According to linear response in PBEsol, LiBaSrPt3 [R3m, #160] has a dimensionless e-ph coupling constant of 0.43.
At the linear response in PBEsol level, ThCr2Si2-type BaRh2As2 [I4/mmm] shows a dimensionless e-ph coupling constant of 0.47.
At the linear response in PBEsol level, KNi2Se2 [I4/mmm] shows a dimensionless e-ph coupling constant of 0.83.